W(110) with one threefold-site O atom per two top-layer W atoms (2×1 periodicity), surface O atom (bonded to 3 W, and to Mo of the adsorbate; 0.1 Å above the adsorbate-free surface's top heavy atom) beside reacted Mo(CO)6 (split into C5MoO5 (on O) and CO (on W)), coverage 0.88 per nm² by r²SCAN ΔSCF on r²SCAN+rVV10 geometries (remark: its lab check passed, but had no case like this; other products may be lower) -> O 1s core-level binding energy (CLBE, Fermi-level reference, aligned to one measured peak) 531.05 eV
clean Pt(111), O atom (bonded to H and C, and to Pt of the surface) of intact adsorbed MeOH, coverage 0.94 per nm² by r²SCAN ΔSCF on r²SCAN+rVV10 geometries -> O 1s core-level binding energy (CLBE, Fermi-level reference, aligned to one measured peak) 532.52 eV
surface-hydroxylated m-ZrO2(-111) (4.5 OH_br/nm²), surface O atom (bonded to 3 Zr, and to Si of the adsorbate; 0.9 Å below the adsorbate-free surface's top heavy atom) beside the adsorbed product of the step O-H* + SiH2Cl2 → O-SiH2Cl* + HCl, coverage 0.75 per nm² by r²SCAN ΔSCF on r²SCAN+rVV10 geometries (remark: its lab check passed, but had no case like this; the product may have lower forms) -> EB(O 1s) (adsorbate-free surface E_vac = 0, calibrated to one experimental line) 535.29 eV, ΔBE(O 1s) vs. the substrate peak 0.63 eV, ΔBE_initial(O 1s) vs. substrate peak 0.23 eV, final-state contribution to the O 1s core-level shift relative to the substrate peak 0.40 eV
hydroxyl-covered (0001) face of alpha-Al2O3 bearing 15.3 bridged OH groups per square nanometre, surface O atom (bonded to 2 Al, and to Al of the adsorbate; level with the adsorbate-free surface's top heavy atom; one of 2 alike) beside the adsorbed product of the step (O)2AlCl* + H2O → (O)2Al(OH)* + HCl (earlier: AlCl3 monomer binds at O-H and loses Cl as HCl, then the grafted group loses Cl as HCl to another O-H), coverage 0.73 per nm² by PBEsol ΔSCF on r²SCAN+rVV10 geometries (remark: its lab check passed, but had no case like this; the product may have lower forms) -> EB(O 1s) (adsorbate-free surface E_vac = 0, calibrated to one experimental line) 534.21 eV, ΔBE(O 1s) vs. the substrate peak -0.13 eV
aminated monoclinic HfO2(001) slab with 3.8 NH2 and 3.8 OH per nm², both in bridge sites, O atom (bonded to H and C; donating an H bond to N, donating an H bond to O) of intact adsorbed acetylacetone (enol), coverage 0.95 per nm² by HSE06 ΔSCF on r²SCAN+rVV10 geometries (remark: its lab check passed, but had no case like this; the surface is metastable, as it has a lower form; at best metastable, as a reacted form is lower) -> EB(O 1s) (adsorbate-free surface E_vac = 0, calibrated to one experimental line) 538.65 eV, ΔBE(O 1s) vs. the substrate peak 3.95 eV
pristine β-Ga2O3(010), surface O atom (bonded to Ga, and to Ta of the adsorbate; 1.0 Å above the adsorbate-free surface's top heavy atom) beside reacted TaCl5 (split into Cl4Ta (on Ga and O) and Cl (on Ga)), coverage 0.73 per nm² by HSE06 ΔSCF on r²SCAN+rVV10 geometries (remark: its lab check passed, but had no case like this; the surface is metastable, as it has a lower form; other products may be lower) -> EB(O 1s) (adsorbate-free surface E_vac = 0, calibrated to one experimental line) 537.25 eV, ΔBE(O 1s) vs. the substrate peak 0.96 eV
a-SiO2 terminated by OSi(CH3)3 (2.1 nm⁻²) and OH (2.1 nm⁻²), surface O atom (bonded to H and Si, and to Hf of the adsorbate; 3.3 Å below the adsorbate-free surface's top heavy atom; one of 2 alike) beside intact adsorbed HfF4, coverage 0.69 per nm² by r²SCAN ΔSCF on r²SCAN+rVV10 geometries (remark: its lab check passed, but had no case like this; one small patch, and a learned potential made the glass; the surface is metastable, as it has a lower form) -> EB(O 1s) (adsorbate-free surface E_vac = 0, calibrated to one experimental line) 538.62 eV, ΔBE(O 1s) vs. the substrate peak 1.04 eV, ΔBE_initial(O 1s) vs. substrate peak 0.66 eV, final-state contribution to the O 1s core-level shift relative to the substrate peak 0.38 eV
clean InP(110) surface, O atom (bonded to Ru, and to P of the surface; one of 2 alike) of intact adsorbed RuO4, coverage 0.68 per nm² by r²SCAN ΔSCF on r²SCAN+rVV10 geometries (remark: its lab check passed, but had no case like this; partly dissociated, with a bond stretched by over 18%; at best metastable, as a reacted form is lower) -> EB(O 1s) (adsorbate-free surface E_vac = 0, calibrated to one experimental line) 535.03 eV